First-principles data

Formula	Symmetry	System	Method	Remark	Substitution energy E_sub [eV]
cubic VCo2Sn	No. 225	Bi(Sn) center, on 1 of 8 sublattice sites	r²SCAN	doubtful: it includes the strain energy of another functional's geometry	1.60